Task: estimate the r²SCAN result for a neutral Ga vacancy defect in TiPtGa in P6_3/mmc (gallium chemical potential at its upper limit).
Answer: energy of formation 2.14 eV